First-principles data

In9La11Ni4 (space group Cmmm), r2SCAN-relaxed structure, c < a < b by r²SCAN+SOC → average carrier speed at the Fermi level 3.13 ×10⁵ m/s
H-terminated GaP(001)-(2×2), reaction GaCl(g) → GaCl* (adsorption of a growth species), one H on each dimer, 1.18 nm² cell by r²SCAN+rVV10 (remark: its k-points omit Γ, so the gap may be too wide) → highest occupied level of the slab (before adsorption, relative to vacuum) -5.05 eV, lowest unoccupied level of the slab (before adsorption, relative to vacuum) -3.16 eV, highest occupied level of the slab (with the molecule adsorbed, relative to vacuum) -5.16 eV, lowest unoccupied level of the slab (with the molecule adsorbed, relative to vacuum) -3.30 eV
unsupported 6-cation-layer (001) slab cleaved from ferroelectric o-Hf0.5Zr0.5O2 (Pca21), polar axis c, Hf and Zr in alternate planes, with 1 × (O added as a peroxide) on each face per 26 Å² cell, faces named by its polarization as cut by PBEsol on r²SCAN+rVV10 geometries (remark: not checked against measurements; the film left that phase as it relaxed, and what it became depends on the search; rough, as the bare film leaves this phase) → energy change on O2 uptake by the bare film to form peroxide, per oxygen atom added (negative if favored) -0.235 eV
m-HfO2, copper in an interstitial position (Cu_i), net magnetization 0 μB (q = +1), 1 μB (q = 0) by HISS (remark: one charge is never the lowest (negative U); this method missed its lab check) → (1+/0) charge transition level above the VBM 5.77 eV, (1+/0) charge transition level below the CBM 0.80 eV
the gas-phase reaction Ru(iPr-amd)2 + H2O → Ru(OH)(iPr-amd) + HiPr-amd, iPr-amd: N,N'-diisopropylacetamidinato by PBE0-D3(BJ) (remark: not checked against measurements; the saddle lies below the separated products; the barrier from the reactants' complex may be much higher) → one-step activation enthalpy at 298 K relative to the separated reactants -6.3 kJ mol⁻¹, activation entropy at 298 K and 1 bar for a single step, relative to separated reactants -155 J/(mol K)
C_Al in Al3Ta(110) (Al termination, depth 4.0 Å), C does not stay on-site when relaxed by r²SCAN+rVV10 on rescaled rev-vdW-DF2 geometries (remark: the same calculation in rev-vdW-DF2 missed its lab check on pure metals) → formation energy of substitutional C at the Al site with respect to CH4(g) − 2 H2(g) and Al(s) 3.55 eV
pyridine adsorbed on Ge(100)-(2×1), with one OH and one H on each dimer, and every OH on the same side of the row, non-dissociative adsorption, θ = 0.78 nm⁻² by HSE06-D3//r²SCAN+rVV10 (remark: not checked against measurements) → adsorbate binding energy Eb (more negative = stronger binding) -0.71 eV
gas-phase dissociative ionization e⁻ + Ni(MeCp)(allyl) → Ni(allyl)⁺ + MeCp + 2 e⁻ by ωB97M-V//ωB97X-D3(BJ) (remark: not checked against measurements) → Eth (thermochemical, 0 K) 10.42 eV
hydroxylated wurtzite ZnO(0001) surface with a bridging OH density of 5.6 nm⁻², reaction O-H* + SiMe3(NMe2) → O-SiMe3* + HNMe2 (first ligand exchange), 1.08 nm² slab cell by r²SCAN+rVV10 (remark: the polar slab has an unscreened field) → transition-state interatomic distance of the H–N bond made in the reaction 1.68 Å, transition-state interatomic distance of the Si–O bond made in the reaction 1.72 Å, TS bond length of the O–H bond that is cleaved 1.00 Å, TS bond length of the Si–N bond that is cleaved 2.32 Å, lower bound on the imaginary frequency of the transition state 120 cm^-1
InGaZnO4 (R3m) with Sb on 11.1% of the Zn sites (1.4×10²¹ cm⁻³), crystal with Ga and Zn in separate layers, periodic array of neutral dopants, at the undoped r2SCAN lattice, no spin-orbit coupling by DFT (r2SCAN) (remark: the same calculation in HSE06 missed its lab check) → calculated doping-induced change in the separation of the host-like conduction and valence band edges 0.737 eV
m-phase HfO2 (P21/c), Sn dopant at 3.12% of cation sites, non-charge-compensated O vacancies at 1.56% of O sites, cell and ions relaxed to zero stress, single Hf31SnO63 SQS cell by r²SCAN+rVV10 → β 98.9 °, unit-cell volume per cation site 34.18 Å^3
an adlayer of CO on Si-terminated PtSi(011) (axes b < a < c), 1.58 nm² cell by RPBE//rev-vdW-DF2 (remark: not checked against measurements) → average adsorption energy per adsorbate at a coverage of 0.6 nm⁻² (negative if bound) -0.34 eV, average adsorption energy per adsorbate at a coverage of 2.5 nm⁻² (negative if bound) -0.34 eV, average adsorption energy per adsorbate at a coverage of 5.1 nm⁻² (negative if bound) -0.32 eV